Al3Y (P63/mmc, #194), vacancy–N complex (V_{Y}–N_{i})
functional: RPBE
remark: not checked against measurements; only metastable, as the same atoms are lower as a pair
relative formation energy of N (most stable site = 0) under extreme Al-rich conditions, at which a native defect forms at no energy cost: 0.50 eV
relative formation energy of N (most stable site = 0) under extreme Y-rich conditions, at which a native defect forms at no energy cost: 3.57 eV
formation energy above that of the most favorable N site, for chemical potentials at the middle of their allowed range: 2.04 eV

amorphous Al2O3 with a surface OH density of 7.2 nm⁻², surface O atom (bonded to H and Al, and to Mg of the adsorbate; 0.2 Å below the adsorbate-free surface's top heavy atom) beside adsorbed MgCp2 (with a ligand detached from its metal), adsorbed at an areal density of 0.90/nm²
functional: r2SCAN+rVV10
remark: one small patch, and a learned potential made the glass; the surface is metastable, as it has a lower form; partly dissociated, with a bond stretched by over 18%; a bond of the surface opens
O–H bond length: 0.96 Å
O–Al bond length: 1.74 Å
r(O_surf–Mg_ads): 2.03 Å

Si-N bond breaking by aqueous NH4⁺/HF2⁻ etchant in the Si nitride model cluster SiF3-NHSiH3, 1 M pre-complexed etchant, +3 explicit H2O, associative route
functional: LC-ωPBE-D3(BJ)/SMD//B3LYP-D4
remark: this method missed its lab check; in ωB97M-V/SMD it lies below a neighboring minimum, so is no barrier from that side
Gibbs energy ΔG of transition state 3 (silicon–oxygen bond formation) at 25 °C with respect to the reactants at infinite separation: -6.7 kJ/mol

4H-SiC (P63mc), S on C's site next to vanadium (V, which isn't a vacancy) on Si's site, 4H polytype, charge +1, spin 1, on the quasi-cubic site of C and the quasi-cubic site of Si, about C3v symmetry, nucleus: V with 4 C at 1.98 to 2.48 Å and 1 S at 2.31 Å, part of the defect and with the most spin
functional: r2SCAN on HSE06 geometries
remark: not checked against measurements
quadrupole coupling constant e²qQ/h for ⁵¹V: -2.47 MHz

clean Al(111), ordered monolayer of the phosphonic acid C6H7O3P (R-PO(OH)2 → RPO3H* + ½ H2, R = phenyl), molecular coverage 3.63 nm⁻², 1 per periodic cell
functional: optB88-vdW on rev-vdW-DF2 geometries
remark: this kind of calculation missed its lab check; such changes were mostly too negative; noisy by about 0.05 eV; a thicker slab binds a little more weakly
ΔΦ: -1.73 eV

TiN(111) with NH adsorbed at 100% of the lattice positions that the next N atoms would occupy, O atom (in H2O, which has no bond to the surface; bonded to 2 H; accepting an H bond from N, donating an H bond to O) of reacted H2O2 (split into O (on Ti) and H2O (with no bond to the surface)), adsorbed at an areal density of 1.08/nm²
functional: r2SCAN on r2SCAN+rVV10 geometries
remark: an idealized termination; other products may be lower
Bader charge on O in the ground state: -1.32 e

tin-doped HfO2 in the polar Pca2_1 phase, Sn on 6.25% of cation sites, (001) epitaxial film, biaxial strain of +2%, alloy modelled by one Hf30Sn2O64 SQS, spatially uniform switching by oxygen transit through the metal planes, via Pbcm
functional: HSE06 on r2SCAN+rVV10 geometries
calculated VBM–CBM gap (at the transition state): 5.09 eV

rutile SnO2, substitutional P on the O site (P_{O}), q = +3, P relaxed off-site to a vacancy–interstitial-like geometry, no electron–phonon scattering, isotropic average
functional: PBEsol (partly with r2SCAN force constants) + T-matrix and Boltzmann transport
remark: the same calculation in r2SCAN missed its lab check on dopants that give free carriers; the defect's scattering is probably a little low
defect concentration for a 10% reduction in lattice thermal conductivity at 300 K: 5.5e+18 cm^-3
defect concentration for a 50% reduction in lattice thermal conductivity at 300 K: 7.3e+19 cm^-3